DFT results

r²SCAN with semicore states run on a-InGaZnO (In:Ga:Zn = 5:1:3), Zn atom (bonded to 4 O at 1.96 to 2.13 Å), defect-free, melt-quenched sample 1 (remark: such values missed their lab check; a learned potential made the glass; the sign means little, as η is near 1) finished: QCC C_Q for Zn-67 = 16.2 MHz
r²SCAN+rVV10 run on single Mo adatom on Mo(110) with a 3:1 Mo:Ag mixed surface layer (remark: not checked against measurements; the added element's arrangement is assumed) finished: ΔE_hop, easy direction = 1.565 eV, adatom–substrate atom exchange barrier = 1.478 eV
transition-state theory on r²SCAN+rVV10 run on single copper adatom on W(110) whose surface layer is a quarter Si (remark: not checked against measurements; the added element's arrangement is assumed) finished: hopping rate per path in the easiest direction at 25 °C = 44000 s⁻¹, hopping rate per path in the easiest direction at 100 °C = 1.6e+06 s⁻¹, hopping rate per path in the easiest direction at 250 °C = 9e+07 s⁻¹, hopping rate per path in the easiest direction at 400 °C = 8.5e+08 s⁻¹
PBEsol on r²SCAN+rVV10 geometries run on rutile-type TiO2 with 1 Sc on the Ti sublattice and 1 F on the O sublattice per 8-formula-unit cell, lowest-energy configuration found, zero stress, space group Imm2, ideal rutile axes a ≤ b (remark: this method missed its lab check) finished: optical relative permittivity parallel to a = 6.55, high-frequency dielectric constant along b = 6.55, ε∞ along c = 7.56